Simulation summary

Co7 Ge6 Sc4 [Im-3m] | PBEsol | density of states within about 0.4 eV of the Fermi energy: 0.588 states/eV per atom
ordered ScGa0.5Al0.5O3 [Cm] | MACE-MPA-0 (machine-learned potential) | bulk elastic modulus: 156 GPa
Mg1 O4 Ti2 [Fd-3m], at 5 GPa | r2SCAN | density of states within about 0.4 eV of the Fermi energy: 0.559 states/eV per atom
Nb1 Se5 Ta1 [Pm] | r2SCAN | formation energy: -0.5 eV atom⁻¹